| Crystal | Symmetry | Case | Method | Result | measured |
|---|---|---|---|---|---|
| Al3In2P3Sb2 | Cm | - | PBEsol | mass density 4.184 g/cm^3; avg. NN distance rNN 2.470 Å; lattice parameter a 13.83 Å; unit-cell parameter b 4.175 Å; cell parameter along the c axis 10.20 Å; conventional unit cell angle β 119.4 deg | - |
| CsYHf2O6 | P4/mmm | - | PBE | mass density 7.928 g/cm^3; avg. NN distance rNN 2.215 Å; lattice parameter a 4.135 Å; cell parameter along the c axis 8.265 Å; average distance from the Hf site to its 6 nearest neighbors 2.084 Å | - |
| CaAgZn2 | Fm-3m | - | PBEsol | mass density 6.311 g/cm^3; avg. NN distance rNN 2.877 Å; lattice parameter a 6.644 Å; average distance from the Ca site to its 8 nearest neighbors 2.877 Å | - |
| GeTiO3 | Pm-3m | - | PBEsol | mass density 4.946 g/cm^3; avg. NN distance rNN 2.078 Å; lattice parameter a 3.839 Å; average distance from the Ge site to its 12 nearest neighbors 2.714 Å | - |
| Ga3P2As | Cm | Cm ordering | PBEsol | mass density 4.582 g/cm^3; avg. NN distance rNN 2.366 Å; lattice parameter a 6.746 Å; unit-cell parameter b 11.69 Å; cell parameter along the c axis 6.748 Å; conventional unit cell angle β 109.5 deg | - |
| VW2MoSi8 | Cmmm | - | PBEsol | mass density 7.770 g/cm^3; avg. NN distance rNN 2.576 Å; lattice parameter a 4.501 Å; unit-cell parameter b 7.810 Å; cell parameter along the c axis 8.990 Å; average distance from the V site to its 10 nearest neighbors 2.583 Å | - |
| In2TeP | P4mm | at 1 GPa | PBEsol | mass density 6.430 g/cm^3; avg. NN distance rNN 2.749 Å; average distance from the P site to its 2 nearest neighbors 2.665 Å | - |
| rock salt scandium nitride | Fm-3m | biaxially strained by -3% in the (001) plane | PBE | mass density 4.458 g/cm^3; avg. NN distance rNN 2.188 Å; minimum first-shell distance around N 2.188 Å; largest N–ligand distance in the first coordination shell 2.295 Å; out-of-plane strain normal to (001) 1.748 % | unstrained ScN (Fm-3m): density = 4.2 g/cm³ |
| ThCu2Pb2 | P4/nmm | - | r²SCAN | mass density 11.56 g/cm^3; avg. NN distance rNN 2.751 Å; lattice parameter a 4.582 Å; cell parameter along the c axis 10.58 Å; average distance from the Pb site to its first coordination shell 2.660 Å | - |
| K2Pb2CS | P3m1 | - | PBE | mass density 5.077 g/cm^3; avg. NN distance rNN 2.769 Å; lattice parameter a 3.983 Å; cell parameter along the c axis 12.77 Å; average distance from the Pb site to its 3 nearest neighbors 2.622 Å | - |
| Bi2In2Se3Te3 | Cm | - | PBE+D3(BJ) | mass density 6.993 g/cm^3; avg. NN distance rNN 2.776 Å; lattice parameter a 15.25 Å; unit-cell parameter b 4.097 Å; cell parameter along the c axis 9.704 Å; conventional unit cell angle β 97.00 deg | - |
| CsCl-type SiRu | Pm-3m | at 3 GPa | PBEsol | mass density 8.806 g/cm^3; avg. NN distance rNN 2.510 Å; average distance from the Si site to its 14 nearest neighbors 2.677 Å | SiRu (β, B2, Pm-3m) at ambient pressure: density = 8.5 g/cm³ |
| zinc-blende InSb | F-43m | - | PBEsol | mass density 5.671 g/cm^3; avg. NN distance rNN 2.823 Å; lattice parameter a 6.519 Å; average distance from the In site to its 4 nearest neighbors 2.823 Å | density = 5.78 g/cm³ (cubic), a = 6.48 Å (cubic) |
| Zr3NiSi4 | Pm | - | PBEsol | mass density 5.682 g/cm^3; avg. NN distance rNN 2.489 Å; lattice parameter a 5.126 Å; unit-cell parameter b 3.792 Å; cell parameter along the c axis 6.797 Å; conventional unit cell angle β 100.3 deg | - |
| In4PAs2Sb | Aem2 | - | PBE | mass density 5.202 g/cm^3; avg. NN distance rNN 2.666 Å; lattice parameter a 8.837 Å; unit-cell parameter b 8.825 Å; cell parameter along the c axis 12.47 Å | - |
| Fe2GeC4 | Fd-3m | - | PBEsol | mass density 5.695 g/cm^3; avg. NN distance rNN 1.921 Å; lattice parameter a 8.153 Å; average distance from the C site to its first coordination shell 1.904 Å | - |
| Ca2ScNbO6 | I4/m | - | PBEsol | mass density 4.274 g/cm^3; avg. NN distance rNN 2.074 Å; lattice parameter a 5.514 Å; cell parameter along the c axis 8.027 Å; average distance from the Nb site to its 6 nearest neighbors 1.975 Å | - |
| germanium monosulfide (GeS) | Cmcm | - | rev-vdW-DF2 | mass density 4.309 g/cm^3; avg. NN distance rNN 2.387 Å; lattice parameter a 3.865 Å; unit-cell parameter b 10.80 Å; cell parameter along the c axis 3.866 Å; average distance from the Ge site to its 5 nearest neighbors 2.666 Å | GeS (amorphous): density = 3.31 g/cm³ (red-brown form, specific gravity) |
| LiInCl2 | P4/mmm | - | PBEsol | mass density 3.759 g/cm^3; avg. NN distance rNN 2.954 Å; lattice parameter a 3.399 Å; cell parameter along the c axis 7.367 Å; average distance from the In site to its 8 nearest neighbors 3.197 Å | - |
| Cd2PbGeAs4 | I-4 | - | r²SCAN | mass density 6.043 g/cm^3; avg. NN distance rNN 2.536 Å; lattice parameter a 6.094 Å; cell parameter along the c axis 11.90 Å; average distance from the Pb site to its 4 nearest neighbors 2.718 Å | - |
| Sn2ZnS2Se | Imm2 | - | PBEsol | mass density 4.713 g/cm^3; avg. NN distance rNN 2.468 Å; lattice parameter a 4.071 Å; unit-cell parameter b 11.42 Å; cell parameter along the c axis 6.757 Å; average distance from the Sn site to its 4 nearest neighbors 2.765 Å | - |
| ordered CdS0.5Se0.5 | P6_3mc | - | PBEsol | mass density 5.308 g/cm^3; avg. NN distance rNN 2.546 Å; lattice parameter a 4.202 Å; average distance from the Cd site to its 4 nearest neighbors 2.575 Å | - |
| magnesium orthosilicate (Mg2SiO4) | I4/mmm | - | PBE | mass density 3.563 g/cm^3; avg. NN distance rNN 1.820 Å; lattice parameter a 3.498 Å; cell parameter along the c axis 10.72 Å; average distance from the Mg site to its 9 nearest neighbors 2.376 Å | Mg2SiO4 (forsterite, Pnma): density = 3.22 g/cm³ (theoretical density) |
| BaRhAgIn2 | I4mm | - | PBEsol | mass density 7.844 g/cm^3; avg. NN distance rNN 2.840 Å; lattice parameter a 4.558 Å; average distance from the Rh site to its 5 nearest neighbors 2.683 Å | - |